Task: estimate the DFT-r2SCAN result for an O vacancy in amorphous In-Ga-Zn oxide (In:Ga:Zn = 1:3:6) (154-atom sample no. 5) (remark: a learned potential made the glass; not checked against measurements; the RPA puts such levels lower in energy).
Answer: thermodynamic (+2/0) level measured downwards from the conduction band minimum, with the site optimized separately for each charge state -0.29 eV

Q: What does PBEsol (partly with r2SCAN force constants) + T-matrix and Boltzmann transport give for a Si atom occupying an As lattice site (SiAs) in zinc-blende AlAs [F-43m] (defect charge -1, concentration 1e20 cm⁻³, carrier-phonon scattering not included) (remark: the same calculation in r2SCAN missed its lab check on dopants that give free carriers; the defect's scattering is probably a little low)?
A: The 300 K lattice thermal conductivity with phonon MFPs boundary-limited to 20 nm is 7.28 W/m·K, the 300 K lattice thermal conductivity with phonon MFPs boundary-limited to 100 nm is 17.0 W/m·K and the 300 K lattice thermal conductivity with phonon MFPs boundary-limited to 1000 nm is 34.2 W/m·K.

Task: estimate the HSE06 on r2SCAN geometries result for an O atom (bonded to 3 In and 1 Ga; 3.68 Å from the defect) at interstitial H (charge -1; as a hydroxyl; nearest metals Ga at 2.4 Å, Zn at 2.5 Å, Zn at 2.5 Å, Zn at 2.9 Å and Ga at 3.1 Å) in low-density a-InGaZnO4 (ρ = 5.53 g/cm³) (remark: such values missed their lab check; a learned potential made the glass; it may ionize in a larger cell; metals trap two of the electrons, and in HSE06 such forms are almost never as stable as charge +1; includes a lasting rearrangement of the glass).
Answer: ¹⁷O C_Q -2.43 MHz

Q: What does ωB97X-D3(BJ) give for the pre-reaction complex of the gas-phase ligand exchange Ga(C2H5)3 + AlCl3 → Ga(C2H5)2Cl + Al(C2H5)Cl2 (spin singlet)?
A: The Al–C distance (bond formed in the reaction) is 2.98 Å and the Mayer bond order for the aluminum–carbon bond established in the course of the reaction is 0.05.

Q: What does scalar-relativistic CCSD(T) give for the Nb–Re pair (neutral atoms, isolated) (lowest state found, E(AB) − E(A) − E(B)) (remark: not checked against measurements; lacks spin-orbit coupling, which matters here; less sure, as one determinant describes the pair poorly)?
A: The interaction energy at a separation of 1.1 Å is 129.3 eV, the interaction energy at a separation of 1.2 Å is 75.74 eV, the interaction energy at a separation of 1.3 Å is 42.75 eV, the interaction energy at a separation of 1.4 Å is 22.39 eV, the interaction energy at a separation of 1.5 Å is 9.983 eV and the interaction energy at a separation of 2 Å is -4.416 eV.

Task: estimate the transition-state theory on HSE06-D3(BJ)//r2SCAN+rVV10 result for the reaction Ru(dmbd)(CO)2* + H2 → RuH(CO)2(dmbd·H)* on β-Si3N4(0001) with 6.0 OH and 6.0 NH per nm², carrying the product of Ru(dmbd)(CO)3 → Ru(dmbd)(CO)2* + CO (lateral cell area 1.50 nm², under 10 Pa of gas) (remark: not checked against measurements; a lower path may exist; the saddle may be that of another motion; the slab has a lower form).
Answer: log k (base 10, k in s⁻¹) for the surface reaction from the adsorbed state at 250 °C 5.5

Task: estimate the DFT-r2SCAN result for Ru at the coincidence interface of Mo(001) with TiN(001) (substituting on the most open Mo site, one solute atom per 0.79 nm², matched at 8:9 surface cells, rotated by 45°, TiN strained by -0.7% and -0.7%) (remark: not checked against measurements; an idealized interface, with no sites tried inside the TiN).
Answer: segregation energy ΔE_seg from a bulk Mo substitutional site (negative if bound) 0.07 eV

Q: What does DD-RSH-CAM give for interstitial Cu in AlSb [F-43m] (remark: the guest may have taken a host atom's site)?
A: The dNN(Cu–Al) at q = -1 is 2.42 Å.

Q: What does r2SCAN+rVV10//rev-vdW-DF2 give for *AlCl4 → *AlCl3 + *Cl on theta-CuAl2(001) (Al-terminated) (remark: the same calculation in rev-vdW-DF2 missed its lab check)?
A: The activation energy from the adsorbed reactant is 0.13 eV.

Q: What does DFT-r2SCAN give for tetragonal (P42/nmc) HfO2 with Ca on 3.12% of the cation sites and compensating vacancies on 1.56% of the O sites (stress-free, one quasi-random Hf31CaO63 cell) (remark: the same calculation in r2SCAN+rVV10 missed its lab check; the tetragonal cell has distorted in this method)?
A: The energy referenced to the polar Pca21 structure is 52.1 meV per formula unit.

Q: What does DFT-HSE06 give for interstitial H near the interface of SiO2 with the polar 4H-SiC faces, (0001) and (000-1) (4.1 Å into the amorphous SiO2 from interface 2, the C face, (000-1), of 4H-SiC against SiO2, bonded to 1 O at charge +1, bonded to 1 Si at charge -1) (remark: one site in one model)?
A: The total spin moment in charge state +1 is 0.00 μ_B, the shortest interatomic distance from the H atom to a bonded neighbour, O, charge state +1 is 0.969 Å and the IAO charge on the hydrogen atom (q = +1) is 0.41 e.

Task: estimate the r2SCAN+rVV10 result for a Sr atom occupying a Ge lattice site (SrGe) in rhombohedral GeTe.
Answer: dNN(Sr–Te) at q = 0 3.15 Å and displacement of Sr from the lattice site in charge state 0 0.30 Å

Q: What does DFT-HSE06 give for V_O defect in the interface region of a-HfO2 on a-Al2O3 (at a depth of 5.2 Å in amorphous HfO2 from interface 2, 4-fold coordinated by Hf) (remark: one site in one model; a metastable level; a lower structure may be missing; this method missed its lab check; includes rebonding)?
A: The vertical transition level relative to the a-HfO2 valence band maximum, q = +2 → +1 is 5.09 eV, the reorganization energy in the final charge state, q = +2 → +1 is 1.15 eV, the vertical transition level relative to the a-HfO2 valence band maximum, q = +1 → +2 is 2.25 eV, the reorganization energy in the final charge state, q = +1 → +2 is 1.68 eV and the mass-weighted distortion ΔQ (+2/+1) is 12.6 amu^½ Å.

Q: What does DFT-r2SCAN give for monolayer CuInP2S6 in the CuInP2S6-type structure (at +4% biaxial strain, in a form with the mobile ion in the middle plane, moved towards the other metal, on the polar form's lattice) (remark: not checked against measurements)?
A: The total energy minus that of the polar form is 274.17 meV per 10-atom cell.

Q: What does r2SCAN+rVV10 give for the reaction Si-CH3 + H2 → Si-H + CH4 of one molecule with one Si-CH3 bond in hydrogenated amorphous silicon carbonitride (SiCN:H) with 39% H (modelled as Si36N22C28H54) (at one 1.86 Å bond picked for a low transition state, with the attacked Si bonded to 3 N and 1 C, and the leaving C to 3 H and 1 Si at angles of 109°, 112° and 113° to the bond, with the molecule beside it, before it reacts) (remark: the glass is a bond-switching model)?
A: The Si(attacked)–C(leaving) distance is 1.87 Å, the distance between the attacked Si and the attacking H of the molecule is 4.95 Å, the r(attacking H···transferred H) is 0.75 Å and the internuclear distance r from the migrating H to the leaving-group C is 3.97 Å.

Q: What does transition-state theory on HSE06-D3(BJ)//r2SCAN+rVV10 give for the reaction O-[C4H12NSi]* + Mo(NtBu)2(NMe2)2 → O-Mo(NtBu)2(NMe2)* + [C4H12NSi]NMe2 (Mo(NtBu)2(NMe2)2 = bis(tert-butylimido)bis(dimethylamido)molybdenum) at a full inhibitor layer of bis(dimethylamino)dimethylsilane (bound by SiMe2(NMe2)2 + H* → SiC4H12N* + C2H7N; 1.8 per nm²), less one molecule per cell, on amorphous Al2O3 with 7.2 OH per nm² (1.11 nm² cell, gas at 10 Pa) (remark: not checked against measurements; an unconfirmed saddle; crowded by its periodic images; one patch of a glass that a learned potential made; other bonds change too; the slab has a lower form; with estimated vibrations)?
A: The log₁₀ of the net reaction rate per surface site (s⁻¹) at 150 °C, side reactions ignored is -13.8, the log₁₀ of the net reaction rate per surface site (s⁻¹) at 250 °C, side reactions ignored is -12.6 and the log₁₀ of the net reaction rate per surface site (s⁻¹) at 350 °C, side reactions ignored is -11.8.

Task: estimate the r2SCAN ΔSCF on r2SCAN+rVV10 geometries result for a Cl atom (in ClH2Si; bonded to Si, and to Ti of the surface) of reacted SiH2Cl2 (split into ClH2Si (on Ti) and Cl (on Ti)) on bare TiN (100) substrate (areal coverage of 0.86 per square nanometer) (remark: not checked against measurements; other products may be lower).
Answer: ΔEB(Cl 2p3/2) relative to Si-bonded Cl in SiH2Cl2 gas with the surface's pre-adsorption work function added -4.14 eV, ΔBE_initial(Cl 2p3/2) vs. Cl bonded to Si in SiH2Cl2(g), with Φ of the adsorbate-free surface added -1.67 eV and final-state relaxation contribution to the Cl 2p3/2 chemical shift from chlorine bonded to silicon in the free SiH2Cl2 molecule, vacuum-referenced by adding the adsorbate-free surface's work function -2.47 eV

Task: estimate the RPBE//r2SCAN+rVV10 result for the ligand transfer F* + AlCl2(CH3) → Cl* + AlFCl(CH3), which hands Cl to a top Ga atom (originally bonded to 3 F and 2 O) on fluorinated β-Ga2O3 (010) surface with an F coverage of 11.6 nm⁻² (1.37 nm² supercell) (remark: r2SCAN+rVV10 missed its lab check on barriers; a higher saddle may lie on the way; a lower path may exist; the surface is metastable, as it has a lower form).
Answer: Ea from the adsorbed state 1.04 eV, transition state energy with respect to the separated reactants -0.08 eV, backward barrier from the adsorbed product state 0.61 eV and Ea,overall (largest rise from any state to a later one, incl. desorption) 1.04 eV

Q: What does CCSD(T)//ωB97X-D3(BJ) give for the gas-phase ion-pair formation e⁻ + AlMe(OSiH3) → Al(OSiH3)⁺ + CH3⁻ + e⁻ (remark: not checked against measurements)?
A: The thermochemical threshold at 0 K is 10.20 eV.

Task: estimate the DFT-r2SCAN result for SiC [P6_3mc] (4H, uniaxial tensile stress along [2-1-10]).
Answer: shortest interatomic distance d(Si–C) at the highest stress for pairs that were neighbours before straining 1.86 Å and length of the longest original Si–C bond at the stress maximum 2.18 Å

Q: What does HSE06 + Boltzmann transport with a constant relaxation time give for Li2AgAl [F-43m] (r²SCAN geometry) (remark: the same calculation in r2SCAN missed its lab check on Hall coefficients for a constant mean free path)?
A: The 295 K ordinary Hall coeff. (low field, − for electrons, + for holes) is 0.700 ×10⁻¹⁰ m³/C.

Task: estimate the PBE0-D3(BJ)//ωB97X-D3(BJ) result for the precursor complex for gas-phase formation of Mo(HCOO)(OH)Br2 by addition of MoO2Br2 and HCHO (spin singlet) (remark: not checked against measurements).
Answer: H − H(separated reactants) at 298 K -27.0 kJ mol⁻¹

Q: What does HSE06 (relaxed in HSE06) give for interstitial H in non-crystalline In-Zn oxide of metal ratio In:Zn = 2:1 (S1 (168-atom structural model)) (remark: a learned potential made the glass; not checked against measurements; the RPA puts such levels lower in energy)?
A: The E_CBM − ε(+1/-1) for the lowest-energy site at each q (hydride only at q = -1) is -1.23 eV and the thermodynamic (+1/-1) level measured downwards from the conduction band minimum, with the site optimized separately for each charge state is -0.56 eV.

Q: What does RPBE on rescaled rev-vdW-DF2 geometries give for one P atom filling a single Nb vacancy 3.3 Å beneath the Si-terminated (10-12) facet of NbSi2 (off-site relaxation of P) (remark: the same calculation in rev-vdW-DF2 missed its lab check on pure metals; metastable, as a structure with a displaced host atom lies lower)?
A: The reaction energy of P-for-Nb substitution by PH3 gas, with 3/2 H2(g) and solid Nb as by-products is 3.48 eV.